rhombohedral Li3PaPu3S8 (#166) / DFT-HSE06 / calculated band gap 1.2 eV
cubic argentous oxide / DFT-r2SCAN / pressure derivative of the band gap 17.3 meV/GPa / calculated ∂Eg/∂(ln V) -1.43 eV / calculated hydrostatic deformation potential of the lowest direct gap (dE/d ln V) -1.43 eV / bulk modulus (K) 82.8 GPa
orthorhombic LaCoGa2 (#65) / DFT-r2SCAN / first-neighbor distance r(Co–Ga) 2.43 Å / first-neighbor distance r(La–Ga) 3.21 Å
tetragonal Ba2Bi4Sb (#139) / r²SCAN+rVV10 / Fermi-level DOS projected onto Ba 5d orbitals (per eV per Ba atom) 0.32 / Fermi-level DOS projected onto Bi 6s orbitals (per eV per Bi atom) 0.040 / Fermi-level DOS projected onto Bi 6p orbitals (per eV per Bi atom) 0.63 / Fermi-level DOS projected onto Sb 5s orbitals (per eV per Sb atom) 0.046 / Fermi-level DOS projected onto Sb 5p orbitals (per eV per Sb atom) 0.82